Computed values

When CuTiO3 (space group Cc) is calculated with r2SCANh, the magnetic moment per atom is 0.00 Bohr magnetons per atom.

When BaAgFe4O8 (space group C2/m) is calculated with r2SCAN+U, the magnetic moment per atom is 0.07 Bohr magnetons per atom.

When CoCs2H5 (space group Fmm2, no. 42) is calculated with r2SCAN meta-GGA, the magnetic moment per atom is 0.00 Bohr magnetons per atom.

When Er2Ir3PtSi4 (space group P-4m2) is calculated with DFT (PBE) (remark: 4f moments left out), the magnetic moment per atom is 0.00 Bohr magnetons per atom.

When LiLu4RhSi4 (space group P21/m) is calculated with r2SCAN meta-GGA, the magnetic moment per atom is 0.09 Bohr magnetons per atom.

We ran DFT (PBE) on Cd2AuI7 (space group I212121) and found that its magnetic moment per atom is 0.00 Bohr magnetons per atom.

We ran r2SCAN+U+rVV10 on V2NaF7 (space group Imma, no. 74) and found that its magnetic moment per atom is 0.40 Bohr magnetons per atom.

When c-BP is calculated with DFT (PBE), the magnetic moment per atom is 0.00 Bohr magnetons per atom.

We ran r2SCAN meta-GGA on Ni2FeMn (space group Fm-3m, no. 225) and found that its magnetic moment per atom is 2.16 Bohr magnetons per atom.

We ran r2SCAN+U on Fe2Y3B3O12 (space group Ia-3d, no. 230) and found that its magnetic moment per atom is 0.00 Bohr magnetons per atom.

We ran r2SCAN+rVV10 on BeMgTe2 (space group I-42d, no. 122) and found that its magnetic moment per atom is 0.00 Bohr magnetons per atom.

We ran r2SCANh on BeCu2SiTe4 (space group I-42m, no. 121) and found that its magnetic moment per atom is 0.00 Bohr magnetons per atom.

We ran r2SCAN+rVV10 on MgLiKAs2 (space group I-4m2, no. 119) and found that its magnetic moment per atom is 0.00 Bohr magnetons per atom.

When FeMnSrO4 (space group Cc, no. 9) is calculated with r2SCAN meta-GGA, the magnetic moment per atom is 0.14 Bohr magnetons per atom.

We ran r2SCAN meta-GGA on high-temperature hexagonal Al2BaO4 and found that its magnetic moment per atom is 0.00 Bohr magnetons per atom.

We ran r2SCAN meta-GGA on Ta6SnSi (space group Pm-3) and found that its magnetic moment per atom is 0.00 Bohr magnetons per atom.